{"compound": "Y₂IrO₅", "space_group": "#62", "method": "DFT (r2SCAN)", "V/N [A^3/atom]": 13.5}